At the DFT-PBEsol level, the (100) face of tetragonal Ti2Ni2Al (space group P4/mbm) (film 6.7 angstroms in thickness) shows a work function of 3.98 eV.
According to MACE-MPA-0 (machine-learned potential), the neutral Sn_As defect in tetragonal CdZnSn2As4 (space group I-4) (40-atom cell, μi = μi(pure element)) has a formation energy of 0.72 eV.
At the DFT-PBEsol level, trigonal Sr3Si5 (space group P31m) shows a density of states within about 0.4 eV of the Fermi level of 0.329 states/eV per atom.
According to DFT-r2SCAN, the (100) face of tetragonal Ta2Pd (space group P4/nmm) (film 8.2 angstroms in thickness) has a surface energy of 2.76 J/m2.
According to mBEEF, the (11-20) surface of Ba2PdSe (space group R-3m) (4.6 Å film) has an ionization potential of 3.58 eV.
According to DFT-r2SCAN, the neutral C_N defect (site 3 of 5) in triclinic Hf4Ti2CN5 (space group P1) (24-atom supercell) has a density of states within about 0.4 eV of the Fermi level of 0.292 states/eV per atom.
At the HISS level, the (10-10) surface of Hf3IrAu2Al3 (space group P-62m) (5.8 Å film) shows a work function of 3.56 eV.
At the r2SCAN+rVV10 level, the (110) face of orthorhombic SnGe2 (space group Imma) (H-passivated thin film, t = 9.9 Å) shows an electron affinity of 3.52 eV.
At the BEEF-vdW level, the (010) face of monoclinic Sr3In4Ge2 (space group C2/m) (film 6.9 angstroms in thickness) (remark: doubtful: it includes the strain energy of another functional's geometry) shows a surface energy of 0.63 J/m2.
According to DFT-PBEsol, FrLiHgS2 (space group I-4m2) (remark: doubtful) has a static dielectric constant of 13.8.
According to DFT-r2SCAN, the In_Si defect in tetragonal Ag2CuSiS4 (space group I-4) (1-in-4 replacement) has a density of states within about 0.4 eV of the Fermi level of 0.594 states/eV per atom.
At the HSE06+D3(BJ) level, the Sb_S defect (site 2 of 2) in 3R-molybdenum disulfide (1-in-32 replacement) (remark: doubtful: it includes the strain energy of another functional's geometry) shows a substitution energy of 2.65 eV.
At the DFT-r2SCAN level, the (110) face of tetragonal Ti5Co4Al (space group P4/mmm) (film 4.1 angstroms in thickness) (remark: doubtful) shows a surface energy of 2.10 J/m2.
According to SOGGA, the (001) surface of ZrCoGe (space group Pnma) (10.7 Å film) has a theoretical band gap of 0.00 eV.
According to DFT-PBEsol, monoclinic Sc3BiS6 (space group P2_1/m) has an electron effective mass of 1.07 m_e.
At the r2SCAN+D3(BJ) level, the neutral Pt_Zr defect (site 1 of 2) in trigonal Zr2SnPtSe8 (space group P3m1) (36-atom cell, μi = μi(pure element)) shows a formation energy of 4.27 eV.
According to DFT-r2SCAN, a (110) thin film of Zr3Se (t ≈ 8 Å, outermost Zr atoms replaced with Sn) has a density of states within about 0.2 eV of the Fermi level of 0.477 states/eV per atom.
According to DFT-r2SCAN, the Ru_Re defect in tetragonal ReSTe (space group I-4m2) (1-in-8 replacement) has a net spin moment of the cell of 1.001 μB and a largest spin moment on one atom of 0.284 μB.
According to DFT-r2SCAN, the (100) face of tetragonal Zr2TaSi2 (space group P4/mbm) (film 17.1 angstroms in thickness) has a mean distance to the nearest neighbour of 2.592 Å, a distance between the film's outermost nuclei of 15.87 Å and a shortest distance between two atoms of 2.434 Å.
At the DFT-PBEsol level, the (110) face of tetragonal FeCo2Ni2 (space group I4mm) (film 5.2 angstroms in thickness) shows a magnetic moment of 1.55 μB/atom.
At the r2SCAN+rVV10 level, the (001) face of monoclinic TiMnO4 (space group P2/c) (film 4.9 angstroms in thickness) (remark: not the ground state) shows a surface energy of 1.55 J/m2.
At the DFT-r2SCAN level, orthorhombic strontium orthosilicate (space group Fddd) (remark: doubtful) shows a hole mass (harmonic mean over directions) of 2.214 m_e.
At the DFT-HSE06 level, the neutral Te_i defect in monoclinic Li2YBiTe4 (space group P2/m) (32-atom supercell) shows a theoretical widest gap near the Fermi level of 1.342 eV and a theoretical gap between filled and empty levels of 1.342 eV.
According to DFT-r2SCAN, the (100) face of tetragonal Li2TlAsS4 (space group I-42m) (film 6.6 angstroms in thickness) has a surface energy of 0.29 J/m2.
At the HSE03 level, the neutral Zn_Bi defect (site 1 of 2) in tetragonal Sr8ZnBi5 (space group I-4) (28-atom supercell) shows a density of states within about 0.4 eV of the Fermi level of 0.545 states/eV per atom.
At the r2SCAN+rVV10 level, a 2D sheet of HfVS2Se2 shows a magnetic moment of 0.18 μB/atom.
At the PBEsol+DMFT level, hexagonal Zr6CuSb2 (space group P-62m) shows a largest lasting moment of a d shell in the paramagnet of 0.015 μB and a largest instantaneous moment of a d shell of 0.532 μB.
According to PET-MAD-S 1.6 (machine-learned potential), the (001) face of monoclinic Nb2VC2 (space group C2/m) (film 16.5 angstroms in thickness) has a surface energy of 2.76 J/m2.
At the PBE0 level, a neutral S-on-B antisite in SrYBS4 (space group P21/m) (28-atom cell) shows a theoretical gap between filled and empty levels of 1.904 eV, a net spin moment of the cell of 1 μB and a largest spin moment on one atom of 0.231 μB.
At the r2SCAN+D3(BJ) level, the Al_V defect (4-fold site) in β-vanadium pentoxide (1-in-8 replacement) shows a lattice constant a of 6.223 Å, a lattice constant b of 3.544 Å, a lattice constant c of 7.088 Å, a mean distance from the doped site to its 4 nearest neighbours of 1.843 Å and a change in volume per atom of -0.461 %.
At the SevenNet-0 (machine-learned potential) level, hexagonal Cu7Ag (space group P-6m2) shows a formation energy of 0.05 eV/atom.
According to DFT-r2SCAN, a neutral Au-on-Ga antisite (4-fold site) in Ca2MgAu4Ga3 (space group P-4m2) (30-atom cell, from the pure elements) has a formation energy of 0.11 eV.